Simulation summary

Within r2SCAN, Pt15ZnSi8 (I-4m2, #119) is found to have a shear modulus of 61 GPa and a Young's modulus of 167 GPa.